First-principles data

transition-state structure for O diffusing into TaSi$_{2}$(10-12) (Si termination), 1.0 O atoms/nm², between its most stable site on the surface and that up to 2.15 Å deep | rev-vdW-DF2 | lower frequency of the two O modes orthogonal to the reaction coordinate in a rigid host 362 cm^-1 | wavenumber ν̃ of the higher of two localised O modes across the path in a static lattice 674 cm^-1
the gas-phase reaction Al(CH3)3 + Si(OCH3)(OSiH3)3 → Al(OSi(OSiH3)3)(CH3)2 + C2H6, second reactant: a molecular model of a methoxy group; surface modeled: silica | PBE0-D3(BJ)//ωB97X-D3(BJ) (remark: not checked against measurements) | enthalpy of activation at 298 K (singlet pathway, from separated reactants) 160.0 kJ/mol
gas-phase ion-pair formation e⁻ + GaMe(hfac) → Ga(hfac)⁻ + CH3⁺ + e⁻, hfac: hexafluoroacetylacetonato | PBE0-D3(BJ)//ωB97X-D3(BJ) (remark: not checked against measurements) | thermochemical threshold at 0 K 9.58 eV
perovskite modification of LaScO$_{3}$, (001) film at +3% biaxial strain, space group P21/m, pseudocubic axes a ≤ b, single domain at 0 K and fixed strain | r²SCAN+rVV10 with PBEsol's Born charges and ε∞ (remark: not checked against measurements) | out-of-plane dielectric constant between fields of ±1 MV/cm 27.9 | change in out-of-plane polarization from 0 to 1 MV/cm 2.38 μC/cm² | ESD (1 MV/cm, field normal to film) 1.18 J/cm³
the gas-phase dissociative electron attachment e⁻ + AlH2(NiPr2) → AlH(NiPr2)⁻ + H | ωB97M-V//ωB97X-D3(BJ) (remark: not checked against measurements) | thermochemical threshold at 0 K 2.52 eV
Pbca Hf$_{0.5}$Zr$_{0.5}$O$_{2}$ doped with Mo on 12.5% of cation sites, charge-compensated by vacancies on 6.25% of cation sites, stress-free, one quasi-random Zr14Hf12Mo4O64 cell | HSE06 on r²SCAN+rVV10 geometries (remark: not checked against measurements) | energy relative to the polar o-phase (Pca2_1) 38.6 meV per formula unit
low-density a-InGaZnO$_{4}$ model with ρ = 4.75 g·cm⁻³, O atom (bonded to 2 Ga and 1 Zn; 3.00 Å from the defect) at an O vacancy (charge +2; the missing O was bonded to 1 In, 1 Ga and 1 Zn; nearest metals Zn at 1.7 Å, In at 2.3 Å, Ga at 2.3 Å, Ga at 3.3 Å and Zn at 3.5 Å) | LAK on r²SCAN geometries (remark: such values missed their lab check; a learned potential made the glass) | NQCC C_Q for ¹⁷O 3.67 MHz
atomic N adsorbed on β-Si3N4(0001) with 6.0 OH and 6.0 NH per nm², coverage 0.67 per nm² | rev-vdW-DF2//r²SCAN+rVV10 (remark: not checked against measurements; the surface is metastable, as it has a lower form; a bond of the surface opens) | ΔE$_{ads}$ (negative means binding) -1.66 eV | energy of adsorption from half an isolated N$_{2}$ molecule 3.50 eV
amorphous HfO2 with 6.7 OH per nm², reaction [C5H13O2Si]* + Ru(tmm)(CO)3 → [C5H13O2Si]Ru(tmm)(CO)2* + CO (Ru(tmm)(CO)3 = tricarbonyl(trimethylenemethane)ruthenium) at a full inhibitor layer of trimethoxy(propyl)silane (bound by Si(nPr)(OMe)3 + H* → SiC5H13O2* + CH4O; 2.5 per nm²), less one molecule per cell,, 1.19 nm² cell, gas at 10 Pa | transition-state theory on ωB97M-V//r²SCAN+rVV10 (remark: not checked against measurements; an unconfirmed saddle; one patch of a glass that a learned potential made; with estimated vibrations) | base-10 logarithm of the per-site net rate in s⁻¹ at 150 °C, assuming no competing reactions -12.9 | base-10 logarithm of the per-site net rate in s⁻¹ at 250 °C, assuming no competing reactions -10.8 | base-10 logarithm of the per-site net rate in s⁻¹ at 350 °C, assuming no competing reactions -9.3
gas-phase dissociative electron attachment e⁻ + SnMe3(OSiH3) → SnMe2(OSiH3)⁻ + CH3 | PBE0-D3(BJ)//ωB97X-D3(BJ) (remark: not checked against measurements) | thermochemical threshold at 0 K 0.76 eV
gas-phase dissociation ZrCl3(OPh) → ZrCl3 + OPh | PBE0-D3(BJ)//ωB97X-D3(BJ) (remark: not checked against measurements) | ΔE$_{diss}$(0 K) 4.12 eV
dried amorphous SiO2, with strained, exposed Si and 1.4 free OH per nm², Hf atom (in Cl3Hf; bonded to 3 Cl, and to O of the surface) of the adsorbed product of the step O-H* + HfCl4 → O-HfCl3* + HCl, coverage 0.69 per nm² | HSE06 ΔSCF on r²SCAN+rVV10 geometries (remark: its lab check passed, but had no case like this; one small patch, and a learned potential made the glass; the surface is metastable, as it has a lower form; its calibration, in a metal, may not carry over; the product may have lower forms; less sure for a transition metal in a compound) | Hf 4f7/2 core ionization energy (relative to the vacuum level of the surface with no adsorbate, calibrated using one experimental peak) 23.38 eV